Computed values

Calculations on KYS2 (R-3m) with DFT (PBE) (remark: without LO-TO splitting) yield an ω_max(Γ) of 264 cm⁻¹.

With DFT (PBE), we obtain for WV3O8 (Cmmm) a formation energy of -2.28 eV atom⁻¹.

Calculations on CaAgGe (P-62m) (+0.5% biaxial strain in the (0001) plane) with DFT (PBEsol) yield a near-Fermi-level density of states (DOS, window half-width ≈ 0.2 eV) of 0.518 states/eV per atom, an E_strain of 0.313 meV/atom and a direction-averaged in-plane stress σip (positive for tension) of 0.536 GPa.

With HSE06@PBE, we obtain for 2H-SiC (P63mc) (+1.5% biaxial strain in the (10-10) plane, other dimensions held) a calculated minimum direct energy gap of 4.994 eV. When unstrained SiC (3C, F-43m) is measured, the smallest direct gap is 6.0 eV (298 K).

With DFT (PBE), we obtain for CoNiAl2 (P4/mmm) (+2.4% biaxial strain in the (100) plane) a near-Fermi-level density of states (DOS, window half-width ≈ 0.2 eV) of 0.549 states/eV per atom and an average vF of 3.949 10⁵ m/s.

With r2SCAN meta-GGA, we obtain for B31 NiSi (+6.75% shear strain between [010] and [100]) a near-Fermi-level density of states (DOS, window half-width ≈ 0.2 eV) of 0.245 states/eV per atom.

With PW91, we obtain for beta-Sn (I41/amd) a near-Fermi-level density of states (DOS, window half-width ≈ 0.2 eV) of 0.506 states/eV per atom and an average vF of 12.39 10⁵ m/s.

Calculations on ordered Cd0.5Zn0.5O (R3m) with DFT (PBE) (remark: without LO-TO splitting) yield an ω_max(Γ) of 513 cm⁻¹.

Calculations on Ga5NP2As2 (R3m) with PET-MAD-S 1.6 (machine-learned potential) (remark: without LO-TO splitting) yield an ω_max(Γ) of 601 cm⁻¹.

With PBE+D3(BJ), we obtain for ordered Hf0.25Zr0.75Se2 (P-3m1) (+0.5% biaxial strain in the (0001) plane) a V/N of 24.5 Å3/atom.

With SevenNet-0 (machine-learned potential), we obtain for Sr4RuIrO8 (C2/m) (-2% biaxial strain in the (010) plane) a V/N of 14.0 Å3/atom.

Calculations on Si5Ge4Sn (R3m) with DFT (PBE) yield a formation energy of 0.07 eV atom⁻¹.